First-principles data

| Crystal | Symmetry | Functional | Result |
|---|---|---|---|
| lacunar spinel GaNb4S8 | - | RPBE | Nb spin magnetic moment ms 0.00 Bohr magnetons |
| A15 Nb3Au | - | DFT-HSE06 | Nb spin magnetic moment ms 0.28 Bohr magnetons |
| hexagonal Laves phase NbFe2 | - | RPBE | Nb spin magnetic moment ms 0.15 Bohr magnetons; Fe spin magnetic moment ms 1.83 Bohr magnetons |
| NbCo3 | P63mc | HSEsol | Nb spin magnetic moment ms 0.50 Bohr magnetons; Co spin magnetic moment ms 2.24 Bohr magnetons |
| Cr3Si-type Nb3Al | - | r2SCANh | Nb spin magnetic moment ms 0.00 Bohr magnetons |
| NbMn2 | P6_3/mmc, no. 194 | r2SCAN+rVV10 | Nb spin magnetic moment ms 0.00 Bohr magnetons; Mn spin magnetic moment ms 2.91 Bohr magnetons |
| C15 NbCo2 | Fd-3m, no. 227 | BEEF-vdW | Nb spin magnetic moment ms 0.05 Bohr magnetons; Co spin magnetic moment ms 0.41 Bohr magnetons |
| C15 NbCr2 | Fd-3m, no. 227 | DFT-PBE | Nb spin magnetic moment ms 0.00 Bohr magnetons; Cr spin magnetic moment ms 0.00 Bohr magnetons |